- Ta2Mo2S7Se [P3m1]: r²SCAN+rVV10 (remark: without LO-TO splitting) maximum zone-center phonon frequency (no LO-TO splitting) 395 1/cm